Calculated properties

In2GaN3 (P-3m1), +2.25% biaxial strain in the (10-10) plane / PET-OMAD-S (machine-learned potential) / lowest optical phonon at the zone centre (negative if imaginary) -112.5 cm⁻¹